Crystal & Space group & expt. & Theory & Computed bandgap energy [eV] \\
\hline
wurtzite lithium bromide & - & LiBr (NaCl structure, Fm-3m): band gap 7.6 eV & r2SCAN+rVV10 & 5.60 \\
ScTiMo₂C₄ & P3̄m1 & - & r²SCAN & 0.00 \\
LaIr₄Sn₃As₉ & R3 & - & HSE06 & 0.51 \\
CaMg2SbN & P4/mmm & - & LAK & 0.35 \\